r2SCAN predicts that the (10-10) surface of Cs2SnCl6 (P-3m1) (12.5 Å film) has an electron affinity χ of 3.27 eV.
r2SCAN+D3(BJ) gives hafnium replacing strontium (Hf_Sr) (8-fold site) in beta-Sr2SiO4 (sublattice concentration 1/8) a substitution energy of 4.70 eV.